Simulation summary

Y4Bi2AsTe (P2/m) / r²SCAN+rVV10 / EF-referenced center of mass of the occupied As 4s partial DOS -11.19 eV / number of electrons in occupied 4p states per As atom 4.0 / EF-referenced center of mass of the occupied As 4p partial DOS -3.16 eV / number of electrons in occupied 5s states per Te atom 1.6 / EF-referenced center of mass of the occupied Te 5s partial DOS -12.79 eV / number of electrons in occupied 5p states per Te atom 4.5
Y3CSb (Cmmm) / DFT-r2SCAN / EF-referenced center of mass of the occupied Sb 5p partial DOS -3.29 eV
Ag4Sn2Te5 (R-3m) / r²SCAN+rVV10 / EF-referenced center of mass of the occupied Te 5s partial DOS -11.41 eV / number of electrons in occupied 5p states per Te atom 4.5 / EF-referenced center of mass of the occupied Te 5p partial DOS -2.79 eV
AgSnTe2 (R-3m) / r²SCAN+rVV10 / EF-referenced center of mass of the occupied Te 5s partial DOS -11.33 eV / number of electrons in occupied 5p states per Te atom 4.4 / EF-referenced center of mass of the occupied Te 5p partial DOS -2.88 eV